First-principles data

[harmonic transition-state theory on optB88-vdW//rev-vdW-DF2] the reaction CH3CH2CH3* → CH3CH2CH2* + H* on Ir(111) (remark: the same calculation in rev-vdW-DF2 missed its lab check on barriers): log10(k1/s⁻¹), forward step, T = 200 °C = 5.7, log10(k1/s⁻¹), forward step, T = 300 °C = 6.9, log10(k1/s⁻¹), forward step, T = 400 °C = 7.7, log10 of the reverse rate coefficient in s⁻¹ per surface site at 300 °C, for unit coverages of the reacting species = 6.8, log10 of the fraction of gas-phase collisions with the surface that lead to reaction at 300 °C = -4.3